HfAl3 (space group I4/mmm, tetragonal) (TiAl3-type (D0_22), 0.2 at.% Hf-rich) was studied in RPBE + transition-state theory with r2SCAN vibrations (remark: the same calculation in r2SCAN missed its lab check on diffusion in compounds; a lower path may exist), where its activation energy for net-transport (non-tracer) diffusion of Al along the c axis at 300 °C equals 2.50 eV, its lg D of Al parallel to c at 100 °C, mass-transport diffusivity rather than tracer diffusivity, D in cm² s⁻¹ equals -34.5, its lg D of Al parallel to c at 300 °C, mass-transport diffusivity rather than tracer diffusivity, D in cm² s⁻¹ equals -22.7 and its lg D of Al parallel to c at 400 °C, mass-transport diffusivity rather than tracer diffusivity, D in cm² s⁻¹ equals -19.5.